First-principles data

Q: What does PET-OMat-S (machine-learned potential) give for TiCrN2 in P-6?
A: The bulk elastic modulus is 237 GPa.

Task: estimate the EAM (force field) result for FePd2Pt in Fmmm.
Answer: bulk elastic modulus 228 GPa

Q: What does MACE-MPA-0 (machine-learned potential) give for Zr2CN in P4/mmm?
A: The bulk elastic modulus is 256 GPa.

Q: What does GFN1-xTB (tight binding) give for CGeSi₂ in P-4m2, tetragonal?
A: The bulk elastic modulus is 125 GPa.